Calculated properties

CdGaSbSe [R3m, #160]; PET-OMat-S (machine-learned potential); formation energy per atom: -0.37 eV/atom
WTiSi₃C₅ [P3m1, #156]; PBEsol; formation energy per atom: 0.06 eV/atom
Ti₅Zn₂Al [I4/mmm, #139]; optB88-vdW (remark: doubtful: it includes the strain energy of another functional's geometry); formation energy per atom: -0.26 eV/atom
Ta₇Pt [I4/mmm, #139]; MACE-MPA-0 (machine-learned potential); formation energy per atom: -0.17 eV/atom
Pd₂AgSn [P4/mmm, #123]; SCAN+rVV10; formation energy per atom: -0.31 eV/atom
Ca5PdCd4 [P4/mmm]; PET-OMAD-S (machine-learned potential); formation energy per atom: -0.42 eV/atom
Ca2NiCd3Ga4 [P-4m2]; r2SCAN+rVV10; formation energy per atom: -0.25 eV/atom
LaCuO₃ [Pm3̄m, #221]; SevenNet-l3i5 (machine-learned potential); formation energy per atom: -1.98 eV/atom
Pb₆CdSnSe₈ [P2/m, #10]; BEEF-vdW; formation energy per atom: -0.56 eV/atom
TaAlSi [P3₁12, #151]; PBEsol; formation energy per atom: -0.39 eV/atom
Ti₂FeNi₉ [P4/mmm, #123]; MACE-MPA-0 (machine-learned potential); formation energy per atom: -0.33 eV/atom
Pd₆In [R3̄, #148]; HSE06; formation energy per atom: -0.25 eV/atom
V₆RuCo [Pm3̄, #200]; PBEsol; formation energy per atom: -0.23 eV/atom
Co₅NiTe₈ [F4̄3m, #216]; PBEsol; formation energy per atom: -0.22 eV/atom
Y3Al3Ta2O14 [C2]; LDA (remark: doubtful: it includes the strain energy of another functional's geometry); formation energy per atom: -3.40 eV/atom
YBiC3N6 [Cm]; PET-OMAD-S (machine-learned potential); formation energy per atom: -0.35 eV/atom